Calculations on the (110) surface of VAgAl2 (P4/mmm) (9.7 Å film) with PBEsol yield a surface energy σ of 1.62 J m-2.
Calculations on the BaPdGe3 (100) surface (I4mm) (thickness t = 4.5 Å) with HSE06 (remark: doubtful: it includes the strain energy of another functional's geometry) yield a surface energy σ of 0.74 J m-2.
Calculations on the Sc3BiTe2 (110) surface (I4/mmm) (thickness t = 11.7 Å) with PBEsol yield a surface energy σ of 0.37 J m-2.
Calculations on the (11-20) surface of HfCo2P2 (P-3m1) (12.7 Å film) with rMS-RPBEl (remark: doubtful: it includes the strain energy of another functional's geometry) yield a surface energy σ of 1.94 J m-2.
With PET-OMat-S (machine-learned potential), we obtain for the (111) surface of La6In2N (Fm-3m) (11.6 Å film) a surface energy σ of 0.54 J m-2.
With r²SCAN, we obtain for the (100) surface plane of Ca2SnO4 (calcium orthostannate) (Pbam) (thickness t = 11.5 Å) a surface energy σ of 1.74 J m-2.
With vdW-DF-cx, we obtain for the Rb2MgCl2Br2 (100) surface (I4/mmm) (thickness t = 7.5 Å) (remark: doubtful: it includes the strain energy of another functional's geometry) a surface energy σ of 0.37 J m-2.
With PBEsol, we obtain for the ZrNbMn2 (110) surface (P4/mmm) (thickness t = 8.7 Å) a surface energy σ of 2.41 J m-2.